Simulation summary

Q: What does r2SCAN, from the optical spectrum give for BCoNb in Pnma?
A: The Drude plasma frequency is 3.40 eV.

Q: What does PBE, from the optical spectrum give for MgPt4In4 in R-3m (wavelength: 633, thickness: 10)?
A: The Drude plasma frequency is 5.48 eV.